DFT results

compound	symmetry	method	result
RbKCuVSe4	C2	r²SCAN+rVV10	share of the equilibrium shape on its main form of face 42 %
CsLuY2Zr2N6	P-3m1	PBEsol	share of the equilibrium shape on its main form of face 73 %; elongation of the equilibrium shape 1; sphericity of the equilibrium shape 0.56; formation energy of a 5 nm particle -1.515 eV per atom